We ran r2SCAN+rVV10 with HSE06 band edges on P63/mmc InGaO3(10-10) on Pnma SrGd2O4(100) (remark: 4f levels left out) and found that its valence offset (film less substrate) is -0.59 eV and its conduction offset (film less substrate) is -2.38 eV.

We ran r2SCAN+rVV10 with HSE06 band edges on the R3̄m TlBiS₂(011̄2)/P6₃mc ZnS(101̄0) heterointerface and found that its valence offset (film less substrate) is 1.08 eV.

When P-4m2 AlInP2(001) [zincblende (100)] on F-43m BeTe(100), fit 2 is calculated with r2SCAN+rVV10 with HSE06 band edges (remark: not checked against measurements), the valence offset (film less substrate) is -0.79 eV and the conduction offset (film less substrate) is -0.98 eV.

We ran r2SCAN+rVV10 with HSE06 band edges on the Pnma MoO₃(100)/P4₁2₁2 MgAs₄(100) heterointerface and found that its valence offset (film less substrate) is -2.19 eV and its conduction offset (film less substrate) is -0.39 eV.

We ran r2SCAN+rVV10 with HSE06 band edges on the F4̄3m BN(110)/P4̄m2 AlInP₂(100) [zincblende (110)] heterointerface and found that its valence offset (film less substrate) is -2.22 eV and its conduction offset (film less substrate) is 1.38 eV.

When the P6₃mc AlN(101̄0)/P6₃mc BeO(101̄0) heterointerface is calculated with r2SCAN+rVV10 with HSE06 band edges, the valence offset (film less substrate) is 1.82 eV and the conduction offset (film less substrate) is -2.14 eV.

When the I4̄2d CuGaSe₂(110)/I4̄2d ZnSnP₂(110) heterointerface is calculated with r2SCAN+rVV10 with HSE06 band edges (remark: not checked against measurements), the valence offset (film less substrate) is 0.04 eV and the conduction offset (film less substrate) is -0.31 eV.

When the I4̄2d ZnGeP₂(100)/F4̄3m GaP(100) heterointerface, fit 2 is calculated with r2SCAN+rVV10 with HSE06 band edges (remark: not checked against measurements), the valence offset (film less substrate) is 0.09 eV and the conduction offset (film less substrate) is -0.26 eV.